Calculated properties

Within r2SCAN, C11b MoSi₂ with Ru substituted on Mo sites at the (112)[11̄0] symmetric tilt grain boundary (areal solute density 1/0.82 nm⁻²) (remark: not checked against measurements) is found to have a ΔE_seg,surf vs substitutional site in bulk MoSi₂, most stable site on either fracture surface, negative if bound of -1.29 eV.

Within r2SCAN, B substituting for Si at the coincidence interface of tetragonal MoSi₂(110) with N-terminated TiN(111) (one impurity atom per 0.71 nm², near-coincidence match of 4:9 surface cells, in-plane rotation 0.1°, misfit accommodated by straining TiN 0.9% and 0.6%) (remark: not checked against measurements; an idealized interface, with no sites tried inside the TiN; the fracture surfaces are metastable) is found to have an E_seg at the TiN fracture surface vs. a bulk MoSi₂ substitutional site (negative = bound) of -2.11 eV.

Within r2SCAN, Cu substituting for Mo at the coincidence interface of tetragonal MoSi2(110) with bcc Ta(110) (one solute atom per 1.06 nm², matched at 3:7 surface cells, rotated by 24.7°, Ta strained by 1.4% and -3.1%) (remark: not checked against measurements; an idealized interface, with no sites tried inside the Ta; the conductor would break within itself first) is found to have an EFS^seg, bulk MoSi₂ substitutional site to MoSi₂ fracture surface (negative if bound) of -3.10 eV.

As substituting for Si at the metastable form of the coincidence interface of tetragonal MoSi2(110) with O-terminated α-quartz SiO2(0001) (one solute atom per 1.59 nm², matched at 9:7 surface cells, rotated by 19°, SiO2 strained by 4.4% and 4%) was studied in r2SCAN (remark: not checked against measurements; an idealized interface, with no sites tried inside the SiO2; the partner has distorted; the clean interface may be only metastable; may not be fully relaxed; the host has moments that may be an artifact; the conductor would break within itself first; the fracture surfaces are metastable; the bare oxygen-rich face may have a lower form), where its EFS^seg, bulk MoSi₂ substitutional site to MoSi₂ fracture surface (negative if bound) equals -2.42 eV.